Computed values

With r²SCAN, we obtain for S6 Sn1 Ta3 [#193] a phonon energy below which half of the resistivity at 77 K lies of 14 meV.
Calculations on B2 WMo with PBEsol with spin–orbit coupling yield a phonon energy below which half of the resistivity at 77 K lies of 20 meV.
Calculations on Ba1 Cu1 Ge1 In2 [#107] with r²SCAN yield a phonon energy below which half of the resistivity at 77 K lies of 11 meV.
With r²SCAN, we obtain for Ni1 Sb3 [#204] a phonon energy below which half of the resistivity at 77 K lies of 11 meV.
Calculations on YScZn2Sn2 [P63/mmc] with r²SCAN yield a phonon energy below which half of the resistivity at 77 K lies of 14 meV.
Calculations on hexagonal Mg2Ni with r²SCAN yield a phonon energy below which half of the resistivity at 77 K lies of 12 meV.